Compound & Symmetry & Case & Method & Remark & Result \\
\hline
Cu2HgGeTe2Se2 & C2 & (100) surface, ending in half a plane of Cu over Te & r²SCAN+rVV10 & - & surface energy σ 0.44 J m⁻² \\
ZnCdHg$_2$S$_4$ & I-42m, no. 121 & neutral S vacancy, in the sulfur-rich limit & DFT-r2SCAN & - & unrelaxed defect formation energy 3.05 eV; change in net magnetic moment 0.0 Bohr magnetons \\
CuLaOS & P4/nmm, no. 129 & substitutional N impurity at the O site & DD-RSH-CAM & further charges may be stable & trap level E$_t$ − E$_v$ (+/-) 0.25 eV; trap depth E$_c$ − E$_t$ (+/-) 3.30 eV \\
Ti$_4$Y$_3$O$_{12}$ & Pnma, no. 62 & (100) slab, outermost layer 2 O, subsurface Y and O & r²SCAN+U & - & tensile surface stress τ averaged over in-plane directions -0.7 N/m \\
Bi$_2$Se$_3$O$_9$ & P2$_1$/c, no. 14 & substitutional F impurity at the O site, 4e Wyckoff site, (x, y, z) = (0.06, 0.05, 0.43) & r²SCAN with HSE06 band edges & - & trap level E$_t$ − E$_v$ (+/0) 2.54 eV; trap depth E$_c$ − E$_t$ (+/0) 2.23 eV; trap level E$_t$ − E$_v$ (0/-) 2.56 eV; trap depth E$_c$ − E$_t$ (0/-) 2.22 eV \\
Ca2ZnN2 & I4/mmm & Tm on Ca's site, in the growth that favours it most & r²SCAN with HSE06 band edges & further charges may be stable & energy of defect formation with the Fermi level at the gap centre 0.35 eV \\
BiLa$_3$O$_7$ & Cmcm, no. 63 & (011) slab, outermost layer 2 O, subsurface O and 2 O & DFT-r2SCAN & - & out-of-plane displacement of outer oxygen atoms (positive away from the slab centre) -0.98 Å \\
CaIr0.75Pt0.25O3 & Cmcm & random alloy & DFT-r2SCAN & - & E$_{form}$ -1.87 eV atom⁻¹ \\
ferroelectric orthorhombic HfO$_2$ & - & interstitial N atom & r²SCAN with HSE06 band edges & further charges may be stable & number of unpaired electrons (q = +3) 0.00; number of unpaired electrons (q = +2) 1; number of unpaired electrons (q = +1) 0.00; number of unpaired electrons (q = 0) 1; number of unpaired electrons (q = -1) 0.00; number of unpaired electrons (q = -3) 0.00 \\
Al2Te5 & C2/m & Sb on Te's site, site 2a at 0 0 0 & DFT-HSE06 & - & trap level E$_t$ − E$_v$ (+/0) 0.56 eV; trap depth E$_c$ − E$_t$ (+/0) 0.87 eV; trap level E$_t$ − E$_v$ (0/-) 0.78 eV; trap depth E$_c$ − E$_t$ (0/-) 0.65 eV \\
Y3Ag3Ga8 & Immm & neutral Y vacancy, site 4i at 0 0 0.3, Y-rich & DFT-r2SCAN & - & defect formation enthalpy ΔH$_f$ 2.49 eV \\
Sb$_2$F$_7$ & P2$_1$/m, no. 11 & (010) slab, outermost layer F, subsurface Sb, from the bulk band edges & r²SCAN+rVV10 & - & ionisation energy 8.10 eV \\
In8As7P & F-43m & Fe on In's site, site 16e at 0.62 0.62 0.62, in the growth that favours it most & r²SCAN+rVV10 with HSE06 band edges & - & ΔE$_f$(q = +1) with the Fermi energy at the VBM 2.70 eV; ΔE$_f$(q = 0) with the Fermi energy at the VBM 1.75 eV; ΔE$_f$(q = -1) with the Fermi energy at the VBM 2.39 eV \\
V$_2$NiO$_6$ & P-1, no. 2 & (11-1) slab, outermost layer 3 O, subsurface Ni, from the bulk band edges & r²SCAN+U & - & EA 5.39 eV \\
Mo6Fe7 & R-3m & (10-11) surface, ending in Mo over Fe & DFT-r2SCAN & - & tensile surface stress τ averaged over in-plane directions 1.1 N/m \\
alpha-quartz SiO2 & P3221 & B on Si's site next to Mg on Si's site & DFT-HSE06 & - & E$_b$ for (B$_\text{Si}$–Mg$_\text{Si}$)[2-] formed from B$_\text{Si}$[-] + Mg$_\text{Si}$[-] (isolated defects minus complex) 0.32 eV \\
cubic diamond (C) & - & Sn–H defect pair (Sn$_\text{C}$–H$_\text{i}$) & DFT-HSE06 & - & E$_b$ for (Sn$_\text{C}$–H$_\text{i}$)[+] formed from Sn$_\text{C}$[0] + H$_\text{i}$[+] (isolated defects minus complex) 1.05 eV; E$_b$ for (Sn$_\text{C}$–H$_\text{i}$)[0] formed from Sn$_\text{C}$[0] + H$_\text{i}$[0] (isolated defects minus complex) -0.25 eV; E$_b$ for (Sn$_\text{C}$–H$_\text{i}$)[-] formed from Sn$_\text{C}$[0] + H$_\text{i}$[-] (isolated defects minus complex) -0.10 eV \\
MgBa$_2$Si$_2$O$_7$ & C2/c, no. 15 & (110) slab, outermost layer O, subsurface O and Si & DFT-r2SCAN & - & surface energy σ 0.78 J m⁻² \\
PtSr$_3$Ba & Cmc2$_1$, no. 36 & - & r²SCAN+rVV10 & - & basal spacing of the crystal 7.60 Å; shortest interlayer contact 4.41 Å \\
T-TaYO$_4$ & I4$_1$/a, no. 88 & Ta self-interstitial & DD-RSH-CAM & further charges may be stable & trap level E$_t$ − E$_v$ (5+/4+) 3.61 eV; trap depth E$_c$ − E$_t$ (5+/4+) 3.76 eV; trap level E$_t$ − E$_v$ (4+/3+) 3.81 eV; trap depth E$_c$ − E$_t$ (4+/3+) 3.55 eV; trap level E$_t$ − E$_v$ (3+/+) 4.69 eV; trap depth E$_c$ − E$_t$ (3+/+) 2.68 eV \\
Al$_{14}$Ca$_{11}$O$_{32}$ & C2, no. 5 & substitutional La impurity at the Ca site, crystallographic site 4c, frac. coords. [0.13, 0.36, 0.39] & r²SCAN with HSE06 band edges & further charges may be stable & number of unpaired electrons (q = +1) 0.00; number of unpaired electrons (q = 0) 1 \\
TiSrO$_3$ & Imma, no. 74 & (011) slab, outermost layer SrO (out of SrO$_2$), subsurface O and, on the other side, outermost layer O (out of SrO$_2$), subsurface Ti & DFT-r2SCAN & - & average surface energy 1.66 J m⁻²; average isotropic surface stress (positive = tensile) -1.1 N/m \\
SnAsSe4 & C2/m & - & r²SCAN+rVV10 & - & shortest As–Se distance 2.64 Å; shortest Sn–Se distance 2.68 Å \\
VYO$_4$ & I4$_1$/amd, no. 141 & substitutional Zr impurity at the Y site & DFT-HSE06 & further charges may be stable & emission bandwidth at room temperature for hole capture by a center of charge 0 0.75 eV \\
MnCaF$_6$ & R-3, no. 148 & (01-12) slab, outermost layer F, subsurface 2 F, from the bulk band edges & DFT-HSE06 & - & ionisation energy 11.08 eV \\
C$_8$H$_6$Cl$_2$O$_4$ & Pnma, no. 62 & substitutional N impurity at the O site, 8d site (0.1, 0.1, 0.12) & r²SCAN+rVV10 with HSE06 band edges & - & trap level E$_t$ − E$_v$ (0/-) 1.83 eV; trap depth E$_c$ − E$_t$ (0/-) 0.08 eV \\
C$_{12}$H$_6$Li$_2$O$_4$ & P2$_1$/c, no. 14 & (111) slab, outermost layer O (out of HC$_3$O), subsurface 2 H, HC$_3$ (out of HC$_3$O) and H, from the bulk band edges & r²SCAN+rVV10 & - & EA 3.66 eV \\
YBiP$_2$O$_8$ & I-4m2, no. 119 & Bi self-interstitial & r²SCAN with HSE06 band edges & further charges may be stable & emission bandwidth at room temperature for hole capture by a center of charge +1 0.63 eV \\
filled skutterudite Fe$_4$CeP$_{12}$ & - & Fe vacancy, in the growth limit that most favours this defect & r²SCAN with HSE06 band edges & - & energy of defect formation with the Fermi level at the gap centre 3.18 eV \\
Be$_2$ZnTe$_3$ & Cc, no. 9 & (010) slab, outermost layer ZnBeTe, subsurface Te, from the bulk band edges & DFT-HSE06 & - & EA 2.87 eV \\
polar orthorhombic ZrO$_2$ & - & substitutional Li impurity at the Zr site, in the growth limit that most favours this defect & r²SCAN with HSE06 band edges & further charges may be stable & ΔE$_f$(q = +1) with the Fermi energy at the VBM 3.59 eV; ΔE$_f$(q = 0) with the Fermi energy at the VBM 4.54 eV; ΔE$_f$(q = -1) with the Fermi energy at the VBM 5.67 eV; ΔE$_f$(q = -2) with the Fermi energy at the VBM 7.53 eV; ΔE$_f$(q = -3) with the Fermi energy at the VBM 8.88 eV \\
GeO2 & - & H migration by the interstitial mechanism, α-quartz, charge +1 & DFT-r2SCAN & this method missed its lab check & ΔE$_m$ for three-dimensional migration 0.30 eV \\